formula; space group; system; theory; d_NN(Mg), bulk, q = -1 [Å]; Löwdin partial charge of Mg in the bulk for the -1 charge state [e]
GaN; P63mc; Mg on Ga's site at the threading edge (a-type) dislocation, Burgers vector 1/3⟨11-20⟩, line along [0001], glide plane (1-100), core structure: 8 ring, one defect per 10.4 Å of line; DFT (r2SCAN); 2.04; 1.64